Simulation summary

We ran PBEsol on C replacing N in HfZrN in P3m1, trigonal (1 in 9) and found that its density of states within about 0.4 eV of the Fermi level is 0.755 states/eV per atom.

When the (311) surface of NbRh3 in Pm-3m (4.6 Å film) is calculated with PBEsol, the work function is 4.50 eV.

We ran PBEsol on the (0001) surface of Ni3Al in P63/mmc (8.1 Å film) and found that its net magnetic moment is 0.18 μB per atom.

We ran PET-OMAD-S (machine-learned potential) on Ag2Si4BiAs5 in P1 and found that its transverse speed of sound in a polycrystal is 2.133 km/s and its elastic Debye temperature is 249.1 K.